First-principles data

4H-SiC (P63mc), I on C's site, 4H polytype, hexagonal (h) C site, charge +3, no free-carrier scattering, 1e20 defects/cm³, averaged over directions | PBEsol (partly with r²SCAN force constants) + T-matrix and Boltzmann transport (remark: the same calculation in r2SCAN missed its lab check on dopants that give free carriers; from a small supercell, whose images affect the defect strongly) | lattice thermal conductivity κ_L at 300 K in the mass-only approximation for defect scattering: 145 W/(m·K)